Relaxed structures from a DFT study of Si on Mo's site paired with one Mo vacancy in MoSi2 (I4/mmm)

They can include metastable forms and reference structures, such as a clean host or a free molecule. Learned potentials proposed many of the starting structures, and made any amorphous part.

A periodic cell (Mo98Si201), relaxed in r2SCAN:
299
Lattice="0 0 15.6363 0 -16.0089 0 16.0089 0 0" pbc="T T T"
Mo 6.448 -12.822 0.015
Mo 9.612 -12.81 0
Mo 6.403 -9.618 0.004
Mo 9.6 -9.606 0.001
Mo 3.197 -6.436 0
Mo 6.401 -6.418 0.002
Mo 9.601 -6.409 0
Mo 12.8 -6.393 -0.001
Mo 3.212 -3.228 0.008
Mo 6.415 -3.218 0.003
Mo 9.613 -3.208 0.002
Mo 12.804 -3.213 0.002
Mo -0.001 -3.142 0.002
Mo 3.307 -0.088 0.044
Mo 6.438 -0.018 0.013
Mo 9.639 -0.007 0.004
Si 15.722 -0.281 0.195
Si 14.699 -14.088 1.063
Si 14.456 -11.257 1.249
Si 1.855 -14.426 1.283
Si 4.822 -14.395 1.284
Si 8.028 -14.426 1.299
Si 11.232 -14.408 1.288
Si 4.845 -11.244 1.284
Si 8.02 -11.208 1.297
Si 11.204 -11.194 1.29
Si 1.446 -11.121 1.315
Si 1.595 -7.999 1.294
Si 4.8 -8.032 1.282
Si 8.003 -8.013 1.287
Si 11.199 -8.006 1.288
Si 14.378 -7.989 1.292
Si 1.611 -4.81 1.289
Si 4.815 -4.817 1.286
Si 8.006 -4.813 1.288
Si 11.186 -4.819 1.29
Si 14.401 -4.811 1.293
Si 1.685 -1.651 1.319
Si 4.841 -1.627 1.306
Si 8.018 -1.612 1.292
Si 11.198 -1.609 1.296
Si 14.264 -1.714 1.378
Si 12.825 -15.973 2.608
Si 0.015 -12.764 2.615
Si 3.276 -12.81 2.644
Si 6.439 -12.823 2.629
Si 9.617 -12.811 2.623
Si 12.81 -12.807 2.606
Si 3.192 -9.623 2.605
Si 6.405 -9.618 2.623
Si 9.608 -9.606 2.624
Si 12.817 -9.621 2.611
Si 15.981 -9.564 2.632
Si -0.001 -6.4 2.624
Si 3.211 -6.413 2.623
Si 6.405 -6.415 2.622
Si 9.6 -6.412 2.625
Si 12.798 -6.406 2.625
Si 0.012 -3.212 2.624
Si 3.229 -3.224 2.635
Si 6.418 -3.216 2.629
Si 9.603 -3.209 2.627
Si 3.259 -0.039 2.627
Si 6.414 -0.003 2.627
Si 9.619 -0.003 2.626
Si 12.769 -3.242 2.652
Si 15.996 -0.037 2.666
Mo 1.623 -14.409 3.834
Mo 4.832 -14.418 3.93
Mo 8.024 -14.416 3.918
Mo 11.219 -14.408 3.907
Mo 14.438 -14.402 3.866
Mo 1.615 -11.196 3.896
Mo 4.819 -11.212 3.912
Mo 8.015 -11.208 3.917
Mo 11.211 -11.205 3.91
Mo 14.41 -11.195 3.913
Mo 1.601 -8.002 3.909
Mo 4.803 -8.016 3.908
Mo 8.002 -8.012 3.912
Mo 11.205 -8.005 3.909
Mo 14.403 -7.996 3.911
Mo 1.602 -4.805 3.908
Mo 4.808 -4.816 3.913
Mo 8.008 -4.813 3.914
Mo 11.201 -4.809 3.916
Mo 14.409 -4.801 3.91
Mo 1.613 -1.609 3.913
Mo 4.826 -1.624 3.93
Mo 8.017 -1.609 3.915
Mo 11.216 -1.603 3.911
Mo 14.408 -1.613 3.915
Si 12.818 -16.001 5.188
Si 0.007 -12.803 5.176
Si 3.209 -12.81 5.194
Si 6.422 -12.81 5.209
Si 9.612 -12.808 5.2
Si 12.811 -12.805 5.188
Si 0.002 -9.599 5.201
Si 3.209 -9.605 5.199
Si 6.409 -9.61 5.204
Si 9.607 -9.608 5.2
Si 12.806 -9.604 5.196
Si 0.002 -6.404 5.2
Si 3.207 -6.408 5.2
Si 6.404 -6.413 5.201
Si 9.601 -6.413 5.203
Si 12.803 -6.403 5.202
Si 0.005 -3.211 5.205
Si 3.212 -3.211 5.207
Si 6.414 -3.211 5.208
Si 9.606 -3.204 5.203
Si 12.806 -3.205 5.211
Si 0.012 0 5.195
Si 3.217 -0.008 5.199
Si 6.418 -0.007 5.209
Si 9.613 -0.003 5.202
Si 1.612 -14.41 6.518
Si 4.812 -14.413 6.535
Si 8.01 -14.412 6.537
Si 11.21 -14.408 6.526
Si 14.412 -14.404 6.506
Si 1.607 -11.204 6.521
Si 4.808 -11.206 6.531
Si 8.007 -11.207 6.536
Si 11.206 -11.205 6.527
Si 14.408 -11.203 6.519
Si 1.605 -8.003 6.53
Si 4.805 -8.008 6.533
Si 8.003 -8.008 6.535
Si 11.203 -8.004 6.531
Si 14.404 -8.001 6.529
Si 1.606 -4.805 6.534
Si 4.808 -4.808 6.536
Si 8.005 -4.808 6.536
Si 11.201 -4.805 6.535
Si 14.408 -4.803 6.533
Si 1.611 -1.603 6.531
Si 4.812 -1.605 6.54
Si 8.008 -1.604 6.537
Si 11.208 -1.601 6.53
Si 14.41 -1.599 6.53
Mo 0.003 -12.803 7.79
Mo 3.207 -12.808 7.808
Mo 6.404 -12.809 7.826
Mo 9.606 -12.808 7.819
Mo 12.807 -12.804 7.804
Mo 3.201 -9.603 7.817
Mo 6.402 -9.608 7.824
Mo 9.603 -9.606 7.82
Mo 12.803 -9.601 7.814
Mo 16.006 -9.599 7.811
Mo 0 -6.399 7.817
Mo 3.203 -6.405 7.82
Mo 6.403 -6.409 7.823
Mo 9.602 -6.406 7.822
Mo 12.805 -6.399 7.817
Mo 0.003 -3.198 7.82
Mo 3.204 -3.204 7.822
Mo 6.406 -3.206 7.825
Mo 9.607 -3.204 7.822
Mo 12.809 -3.2 7.82
Mo 0.006 0 7.799
Mo 3.206 0 7.815
Mo 6.41 -0.003 7.827
Mo 9.61 -0.002 7.82
Mo 12.81 0 7.808
Si 1.608 -14.41 9.1
Si 4.801 -14.409 9.117
Si 8.002 -14.41 9.112
Si 11.203 -14.407 9.099
Si 14.405 -14.404 9.084
Si 1.597 -11.203 9.093
Si 4.799 -11.208 9.113
Si 8.001 -11.209 9.111
Si 11.203 -11.203 9.101
Si 14.402 -11.201 9.092
Si 1.601 -8.001 9.103
Si 4.802 -8.008 9.111
Si 7.999 -8.009 9.112
Si 11.202 -8.004 9.106
Si 14.402 -7.998 9.1
Si 1.604 -4.799 9.109
Si 4.805 -4.804 9.112
Si 8.001 -4.804 9.113
Si 11.202 -4.801 9.107
Si 14.409 -4.798 9.106
Si 1.609 -1.595 9.108
Si 4.803 -1.597 9.114
Si 8.003 -1.601 9.113
Si 11.206 -1.601 9.104
Si 14.412 -1.596 9.102
Si 12.798 -16.006 10.424
Si 16.007 -15.989 10.415
Si 3.191 -12.803 10.429
Si 9.601 -12.808 10.438
Si 12.794 -12.805 10.418
Si 15.999 -12.808 10.402
Si 3.199 -9.605 10.439
Si 6.391 -9.619 10.449
Si 9.598 -9.608 10.439
Si 12.796 -9.601 10.432
Si 15.999 -9.593 10.416
Si -0.001 -6.394 10.434
Si 3.202 -6.402 10.44
Si 6.398 -6.409 10.445
Si 9.598 -6.407 10.439
Si 12.8 -6.396 10.432
Si 0.009 -3.192 10.442
Si 3.208 -3.197 10.445
Si 6.394 -3.192 10.448
Si 9.601 -3.199 10.441
Si 12.808 -3.196 10.434
Si 9.602 0 10.439
Si 3.209 -16.005 10.46
Si 6.394 -16.004 10.453
Si 6.397 -12.812 10.451
Mo 1.592 -14.396 11.678
Mo 8.005 -14.412 11.73
Mo 11.2 -14.408 11.722
Mo 14.366 -14.396 11.662
Mo 1.568 -11.174 11.708
Mo 7.999 -11.211 11.73
Mo 11.2 -11.201 11.719
Mo 14.403 -11.204 11.725
Mo 1.592 -7.992 11.721
Mo 4.793 -8.017 11.735
Mo 7.996 -8.011 11.731
Mo 11.2 -8.002 11.725
Mo 14.393 -7.989 11.714
Mo 1.601 -4.798 11.731
Mo 4.8 -4.808 11.734
Mo 8.003 -4.807 11.729
Mo 11.203 -4.802 11.725
Mo 14.407 -4.792 11.726
Mo 1.601 -1.597 11.737
Mo 4.806 -1.603 11.731
Mo 8.009 -1.601 11.733
Mo 11.212 -1.602 11.725
Mo 14.423 -1.579 11.75
Mo 4.795 -14.393 11.754
Mo 4.785 -11.222 11.755
Si 0.068 -15.977 12.945
Si 16.001 -12.825 12.932
Si 6.388 -16.002 13.028
Si 12.817 -15.982 13.011
Si 3.104 -12.851 13.002
Si 6.403 -12.822 13.037
Si 9.604 -12.81 13.012
Si 12.792 -12.799 13.004
Si 3.168 -9.624 13.022
Si 6.394 -9.619 13.022
Si 9.6 -9.605 13.014
Si 12.805 -9.606 13.014
Si 15.967 -9.544 12.98
Si 3.201 -6.407 13.016
Si 6.4 -6.412 13.019
Si 9.597 -6.409 13.013
Si 12.794 -6.398 13.009
Si 16.007 -6.392 13.01
Si 0.017 -3.196 13.021
Si 3.208 -3.188 13.018
Si 6.407 -3.206 13.019
Si 9.601 -3.202 13.016
Si 12.785 -3.221 12.998
Si 9.607 -0.004 13.013
Si 3.09 -15.877 13.118
Si 8.018 -14.425 14.348
Si 11.206 -14.409 14.344
Si 14.326 -14.349 14.289
Si 1.337 -11.155 14.268
Si 8.009 -11.209 14.347
Si 11.2 -11.192 14.339
Si 1.595 -8.002 14.336
Si 11.201 -8.008 14.348
Si 14.375 -7.982 14.338
Si 1.613 -4.797 14.349
Si 8.003 -4.811 14.35
Si 11.188 -4.814 14.346
Si 14.4 -4.806 14.341
Si 14.317 -1.69 14.304
Si 4.825 -1.608 14.337
Si 11.216 -1.597 14.345
Si 4.807 -14.418 14.407
Si 4.818 -11.249 14.377
Si 14.398 -11.192 14.364
Si 4.801 -8.026 14.352
Si 8.001 -8.012 14.351
Si 4.813 -4.815 14.351
Si 1.669 -1.551 14.374
Si 8.009 -1.605 14.353
Mo 0.753 -14.397 14.78
Si 2.726 -12.541 15.452
Mo 12.78 -12.782 15.624
Mo 3.178 -9.662 15.635
Mo 12.795 -9.589 15.632
Mo 15.974 -9.56 15.628
Mo 16.002 -6.383 15.633
Mo 12.845 -0.02 15.631

A periodic cell (Mo98Si201), relaxed in r2SCAN:
299
Lattice="0 0 15.6363 0 -16.0089 0 16.0089 0 0" pbc="T T T"
Mo 6.341 -12.797 0.008
Mo 0.007 -9.656 0.008
Mo 6.406 -9.589 0.002
Mo 9.602 -9.605 -0.001
Mo 12.805 -9.615 -0.001
Mo 3.218 -9.541 0.006
Mo 3.202 -6.388 0.001
Mo 6.407 -6.398 -0.001
Mo 12.805 -6.413 -0.001
Mo 16.007 -6.431 0.001
Mo 3.196 -3.195 0.003
Mo 6.401 -3.201 -0.002
Mo 15.998 -3.219 0.001
Mo 15.923 -0.087 0.019
Si 3.558 -12.898 0.306
Si 0.184 -12.44 0.272
Si 1.716 -14.785 1.23
Si 14.375 -14.453 1.262
Si 7.999 -14.409 1.291
Si 11.19 -14.427 1.287
Si 7.998 -11.206 1.285
Si 11.192 -11.209 1.288
Si 14.306 -11.163 1.316
Si 4.86 -11.079 1.332
Si 1.602 -7.975 1.299
Si 4.819 -7.964 1.296
Si 8.015 -7.986 1.286
Si 11.199 -7.998 1.283
Si 14.402 -8.005 1.286
Si 1.586 -4.795 1.29
Si 4.808 -4.792 1.289
Si 8.001 -4.792 1.282
Si 11.204 -4.804 1.283
Si 14.402 -4.803 1.282
Si 1.62 -1.577 1.255
Si 4.784 -1.599 1.252
Si 8.002 -1.619 1.285
Si 11.197 -1.611 1.282
Si 14.387 -1.622 1.293
Si 4.892 -14.553 1.366
Si 1.726 -11.032 1.389
Si 6.405 -12.818 2.626
Si 9.602 -12.808 2.623
Si 12.795 -12.825 2.607
Si 0.008 -9.585 2.631
Si 6.434 -9.572 2.64
Si 9.605 -9.602 2.619
Si 12.787 -9.589 2.632
Si 3.229 -9.533 2.65
Si 3.203 -6.382 2.628
Si 6.412 -6.388 2.624
Si 9.607 -6.397 2.622
Si 12.804 -6.402 2.619
Si 16.001 -6.396 2.624
Si -0.001 -3.191 2.616
Si 3.193 -3.206 2.615
Si 6.392 -3.193 2.615
Si 9.606 -3.206 2.621
Si 12.799 -3.209 2.62
Si 6.444 -0.028 2.64
Si 9.602 -0.008 2.622
Si 12.798 -0.01 2.618
Si 15.971 -0.013 2.602
Si 0.016 -12.801 2.677
Si 3.22 -12.796 2.71
Si 3.225 -0.027 2.65
Mo 1.602 -14.409 3.849
Mo 4.822 -14.423 3.927
Mo 8.007 -14.405 3.912
Mo 11.202 -14.409 3.907
Mo 14.408 -14.402 3.893
Mo 1.622 -11.173 3.935
Mo 4.811 -11.19 3.917
Mo 8.002 -11.204 3.907
Mo 11.205 -11.207 3.907
Mo 14.41 -11.21 3.896
Mo 1.601 -7.987 3.916
Mo 4.813 -7.988 3.919
Mo 8.01 -7.998 3.912
Mo 11.205 -8.005 3.909
Mo 14.406 -8.009 3.908
Mo 1.596 -4.8 3.91
Mo 4.804 -4.798 3.913
Mo 8.005 -4.799 3.91
Mo 11.204 -4.806 3.91
Mo 14.403 -4.806 3.908
Mo 1.602 -1.601 3.906
Mo 4.801 -1.601 3.9
Mo 8.005 -1.607 3.914
Mo 11.2 -1.604 3.908
Mo 14.392 -1.612 3.917
Si 0.013 -12.802 5.205
Si 3.208 -12.806 5.219
Si 6.415 -12.8 5.206
Si 9.607 -12.808 5.199
Si 12.801 -12.807 5.194
Si 3.209 -9.585 5.216
Si 6.411 -9.594 5.208
Si 9.607 -9.604 5.199
Si 12.804 -9.606 5.201
Si 16.007 -9.593 5.205
Si 3.202 -6.39 5.204
Si 6.41 -6.392 5.204
Si 9.607 -6.397 5.201
Si 12.805 -6.402 5.199
Si 16.003 -6.396 5.201
Si 3.198 -3.205 5.198
Si 6.407 -3.205 5.2
Si 9.608 -3.205 5.2
Si 12.803 -3.204 5.199
Si 16.002 -3.203 5.196
Si 3.197 -0.004 5.197
Si 6.413 -0.006 5.21
Si 9.607 -0.004 5.199
Si 12.802 -0.002 5.194
Si 15.998 -0.004 5.187
Si 1.595 -14.415 6.516
Si 4.809 -14.413 6.533
Si 8.008 -14.409 6.533
Si 11.205 -14.41 6.53
Si 14.405 -14.411 6.521
Si 1.602 -11.197 6.532
Si 4.81 -11.198 6.533
Si 8.009 -11.202 6.533
Si 11.206 -11.206 6.531
Si 14.406 -11.204 6.527
Si 1.599 -7.994 6.535
Si 4.809 -7.992 6.536
Si 8.01 -7.999 6.534
Si 11.206 -8.003 6.533
Si 14.404 -8.002 6.532
Si 1.596 -4.799 6.532
Si 4.804 -4.798 6.533
Si 8.008 -4.8 6.534
Si 11.207 -4.803 6.533
Si 14.403 -4.802 6.531
Si 1.594 -1.605 6.525
Si 4.804 -1.605 6.527
Si 8.008 -1.606 6.532
Si 11.205 -1.603 6.531
Si 14.403 -1.603 6.528
Mo 3.206 -12.805 7.801
Mo 6.407 -12.803 7.817
Mo 9.605 -12.806 7.818
Mo 12.809 -12.806 7.815
Mo 16.002 -12.807 7.8
Mo 3.208 -9.597 7.816
Mo 6.407 -9.601 7.82
Mo 9.606 -9.606 7.82
Mo 12.807 -9.608 7.819
Mo 16.006 -9.6 7.815
Mo 3.202 -6.399 7.819
Mo 6.407 -6.4 7.82
Mo 9.607 -6.404 7.821
Mo 12.806 -6.406 7.82
Mo 16.005 -6.404 7.819
Mo 3.2 -3.201 7.815
Mo 6.405 -3.203 7.817
Mo 9.606 -3.204 7.819
Mo 12.804 -3.204 7.818
Mo 16.004 -3.205 7.815
Mo 3.201 -0.006 7.8
Mo 6.408 -0.002 7.814
Mo 9.604 0 7.817
Mo 12.803 0.001 7.813
Mo 16.003 -0.003 7.8
Si 1.593 -14.422 9.087
Si 4.803 -14.414 9.096
Si 8.003 -14.409 9.106
Si 11.206 -14.411 9.106
Si 14.409 -14.413 9.102
Si 1.599 -11.204 9.093
Si 4.806 -11.202 9.102
Si 8.005 -11.206 9.109
Si 11.208 -11.209 9.108
Si 14.41 -11.208 9.106
Si 1.597 -7.999 9.105
Si 4.806 -7.997 9.106
Si 8.007 -8.001 9.109
Si 11.207 -8.006 9.111
Si 14.405 -8.005 9.109
Si 1.595 -4.798 9.107
Si 4.802 -4.798 9.107
Si 8.005 -4.799 9.11
Si 11.209 -4.802 9.111
Si 14.405 -4.801 9.109
Si 1.594 -1.601 9.102
Si 4.801 -1.602 9.103
Si 8.005 -1.605 9.106
Si 11.206 -1.602 9.107
Si 14.406 -1.601 9.104
Si 0.009 -12.81 10.412
Si 3.195 -12.811 10.385
Si 6.403 -12.811 10.436
Si 9.602 -12.811 10.439
Si 12.807 -12.817 10.44
Si 0.001 -9.602 10.434
Si 3.199 -9.593 10.425
Si 6.405 -9.6 10.437
Si 9.603 -9.61 10.442
Si 12.812 -9.614 10.442
Si 3.198 -6.396 10.437
Si 6.403 -6.397 10.439
Si 9.605 -6.401 10.44
Si 12.81 -6.406 10.443
Si 16.005 -6.4 10.439
Si 3.194 -3.201 10.436
Si 6.393 -3.194 10.441
Si 9.605 -3.201 10.439
Si 12.814 -3.194 10.442
Si 16.005 -3.196 10.44
Si 3.199 -0.007 10.426
Si 6.407 -0.007 10.427
Si 9.602 -0.002 10.437
Si 12.808 -0.004 10.438
Si 16.002 -0.01 10.44
Mo 1.604 -14.414 11.639
Mo 4.816 -14.424 11.702
Mo 7.999 -14.407 11.726
Mo 11.197 -14.412 11.724
Mo 14.399 -14.409 11.723
Mo 1.607 -11.172 11.677
Mo 4.79 -11.209 11.743
Mo 7.992 -11.209 11.733
Mo 11.205 -11.211 11.727
Mo 1.599 -7.997 11.727
Mo 4.805 -8.002 11.723
Mo 8.004 -8.004 11.727
Mo 11.207 -8.011 11.729
Mo 14.41 -8.018 11.732
Mo 1.596 -4.804 11.725
Mo 4.799 -4.801 11.724
Mo 8.001 -4.799 11.727
Mo 11.205 -4.806 11.726
Mo 14.408 -4.808 11.729
Mo 1.602 -1.606 11.721
Mo 4.793 -1.596 11.723
Mo 7.999 -1.602 11.723
Mo 11.199 -1.601 11.726
Mo 14.399 -1.607 11.717
Mo 14.426 -11.229 11.756
Si 0.052 -12.878 12.947
Si 3.208 -12.833 12.853
Si 3.109 -15.955 13.017
Si 6.371 -12.842 13.029
Si 9.596 -12.815 13.013
Si 12.797 -12.831 13.019
Si 0.031 -9.634 13.027
Si 3.191 -9.58 13.008
Si 6.41 -9.594 13.01
Si 9.602 -9.607 13.015
Si 12.808 -9.613 13.013
Si 3.197 -6.39 13.01
Si 6.406 -6.39 13.012
Si 9.606 -6.398 13.012
Si 12.808 -6.406 13.015
Si 16.004 -6.403 13.013
Si 0.01 -3.175 13.019
Si 3.192 -3.194 13.016
Si 6.377 -3.179 13.02
Si 9.602 -3.204 13.012
Si 12.805 -3.204 13.012
Si 6.394 -0.004 13.007
Si 9.595 -0.005 13.012
Si 12.82 -0.001 13.014
Si 0.106 -15.904 13.09
Si 7.979 -14.412 14.341
Si 11.193 -14.431 14.34
Si 1.757 -11.228 14.337
Si 7.993 -11.206 14.349
Si 11.192 -11.207 14.34
Si 14.37 -11.22 14.349
Si 4.828 -11.131 14.346
Si 1.598 -7.991 14.34
Si 4.819 -7.971 14.336
Si 8.013 -7.99 14.345
Si 11.198 -8 14.346
Si 14.405 -8.014 14.348
Si 1.587 -4.794 14.342
Si 4.805 -4.788 14.341
Si 8.002 -4.796 14.345
Si 11.205 -4.803 14.345
Si 14.405 -4.802 14.347
Si 7.996 -1.617 14.339
Si 11.196 -1.61 14.344
Si 14.4 -1.614 14.325
Si 4.66 -14.562 14.364
Si 14.428 -14.44 14.37
Si 1.622 -1.557 14.375
Si 4.715 -1.536 14.365
Mo 1.781 -13.799 14.628
Mo 9.591 -12.811 15.635
Mo 12.787 -12.823 15.631
Mo 9.605 -6.401 15.635
Mo 9.601 -3.204 15.634
Mo 12.796 -3.213 15.633
Mo 6.386 -0.003 15.634
Mo 9.571 -0.003 15.635
Mo 12.775 -0.019 15.635
